First-principles data

Al3GaO4 (No. 1)
functional: HSE06
remark: doubtful: it includes the strain energy of another functional's geometry
GaO–AlO mixing energy (Imm2 endmembers as reference): -25.08 meV/atom